{"formula": "monoclinic dysprosium sesquioxide", "sg": "C2/m", "xc": "r2SCAN", "formation energy per atom [eV per atom]": -3.88, "lab value": "Dy2O3 (Ia-3): formation enthalpy = -446 kcal/mol, or -3.87 eV/atom (298 K)"}
{"formula": "Au1 Nb1 Pt1", "sg": "P4/nmm", "xc": "r2SCAN", "formation energy per atom [eV per atom]": -0.42}
{"formula": "C1 Se1 Te1 Th2", "sg": "P3m1", "xc": "r²SCAN+D4", "formation energy per atom [eV per atom]": -0.98}
{"formula": "MgBi2", "sg": "Cmce", "case": "no spin", "xc": "r2SCAN", "formation energy per atom [eV per atom]": -0.02}
{"formula": "Mg1 Ni1 Si1", "sg": "Pnma", "xc": "r2SCAN", "formation energy per atom [eV per atom]": -0.40}
{"formula": "Cl16 Cu4 Ga3 Tl1", "sg": "C222", "xc": "r2SCAN", "formation energy per atom [eV per atom]": -1.02}
{"formula": "As1 Sc1 Te1", "sg": "Cmcm", "xc": "PBE", "formation energy per atom [eV per atom]": -0.95}
{"formula": "beta-zirconium nitride iodide", "xc": "r²SCAN+rVV10", "formation energy per atom [eV per atom]": -1.65}
{"formula": "palmierite-type Ba3Nb2O8", "sg": "R-3m", "xc": "r2SCAN", "formation energy per atom [eV per atom]": -3.16}
{"formula": "Ag1 Ca2 Si2", "sg": "Cmcm", "xc": "r2SCAN", "formation energy per atom [eV per atom]": -0.48}
{"formula": "Mo1 O6 Tl2", "sg": "I-42m", "xc": "r²SCAN+U", "formation energy per atom [eV per atom]": -1.28}
{"formula": "O2 Rb1 Y1", "sg": "R-3m", "xc": "r2SCAN", "formation energy per atom [eV per atom]": -2.96}
{"formula": "Ba1 Ge1 Pt1", "sg": "P2_13", "xc": "PBE", "formation energy per atom [eV per atom]": -0.91}
{"formula": "thallium magnesium trichloride", "sg": "Cmcm", "case": "no spin", "xc": "r²SCAN+rVV10", "formation energy per atom [eV per atom]": -1.84}
{"formula": "ε-Cu3Sb", "sg": "Pmmn", "xc": "r2SCAN", "formation energy per atom [eV per atom]": 0.10, "lab value": "Cu3Sb (phase not stated): formation enthalpy = -2.5 kcal/mol, or -0.0271 eV/atom (298 K)"}
{"formula": "Ba1 F7 K1 Ni1", "sg": "P2_1/m", "case": "no spin", "xc": "r²SCAN+U", "formation energy per atom [eV per atom]": -2.75}
{"formula": "Sb1 Sc1 Th1", "sg": "I4/mmm", "xc": "r²SCAN+rVV10", "formation energy per atom [eV per atom]": -0.83}
{"formula": "B6 Ga3 Mg4", "sg": "R-3m", "xc": "r2SCAN", "formation energy per atom [eV per atom]": -0.13}
{"formula": "rock-salt LaSb", "sg": "Fm-3m", "xc": "PBE", "formation energy per atom [eV per atom]": -1.28, "lab value": "formation enthalpy = -70.8 kcal/mol (NaCl type)"}
{"formula": "Fr1 O3 Sb1", "sg": "Fd-3m", "xc": "HSE06+D3", "formation energy per atom [eV per atom]": -1.45}
{"formula": "I6 K3 Y1", "sg": "R3", "xc": "r²SCAN+rVV10", "formation energy per atom [eV per atom]": -1.65}
{"formula": "ThSi2-type barium digermanide", "sg": "I4_1/amd", "xc": "PBE", "formation energy per atom [eV per atom]": -0.52}
{"formula": "Al1 Ba1 Pt1", "sg": "P2_13", "xc": "r2SCAN", "formation energy per atom [eV per atom]": -0.92}
{"formula": "B1 S3 Si1", "sg": "P-3", "xc": "r2SCAN", "formation energy per atom [eV per atom]": -0.50}
{"formula": "K2HfO3", "sg": "Pnma", "xc": "HSE06", "formation energy per atom [eV per atom]": -2.55}
{"formula": "F18 O19 Sc16 Sn4", "sg": "P1", "xc": "HSE06+D3", "formation energy per atom [eV per atom]": -3.61}
{"formula": "K4 O3 Zn1", "sg": "Cc", "xc": "r2SCAN", "formation energy per atom [eV per atom]": -1.35}
{"formula": "LiI·H2O", "sg": "Amm2", "xc": "r2SCAN", "formation energy per atom [eV per atom]": -1.16, "lab value": "LiI(H2O)1 (phase not stated): formation enthalpy = -141.09 kcal/mol (298 K)"}
{"formula": "Ni2 Sb1 Sn1 Zr2", "sg": "P-4m2", "xc": "r2SCAN", "formation energy per atom [eV per atom]": -0.74}
{"formula": "Cu1 O1 Tl1", "sg": "I-4m2", "xc": "r²SCAN+rVV10", "formation energy per atom [eV per atom]": -0.58}
{"formula": "Bi1 I2 La2", "sg": "R-3m", "xc": "r²SCAN+rVV10", "formation energy per atom [eV per atom]": -1.53}
{"formula": "Li1 Na1 O4 Sc2", "sg": "R-3m", "xc": "r2SCAN", "formation energy per atom [eV per atom]": -3.16}